Simulation summary

r2SCAN predicts that NaYbScS3(131) surface [C2/m] has an E_surf of 0.54 J/m^2. r2SCAN gives the (301) surface of LuCr2Zn4 [I4/mmm] an E_surf of 1.68 J/m^2. r²SCAN+rVV10 predicts that La2SbTe2(100) surface [Ibam] has an E_surf of 0.58 J/m^2. r²SCAN+U predicts that CuNOF4(001) surface [Cc] (remark: may be polar) has an E_surf of 0.56 J/m^2. r2SCAN gives diruthenium phosphide(110) surface [Fm-3m] an E_surf of 1.82 J/m^2. r2SCAN gives V3Fe4Ga(110) surface [Im-3m] an E_surf of 2.06 J/m^2. PBEsol predicts that the (112) surface of Zr3V2CrAs3 [I4/mmm] has an E_surf of 1.71 J/m^2. r2SCAN gives Fe2CoSb3(11-22) surface [P63/mmc] an E_surf of 0.95 J/m^2.